When tetragonal CoPt8 in I4/mmm, no. 139 is calculated with DFT (PBEsol), the second-order elastic constant C13 is 235.2 GPa, the second-order elastic constant C33 is 368.0 GPa, the second-order elastic constant C44 is 117.9 GPa, the largest single-site spin moment (m_max) is 2.117 μB, the Poisson's ratio νH in the Hill approximation is 0.348 and the vL (polycrystal) is 4.452 km s⁻¹.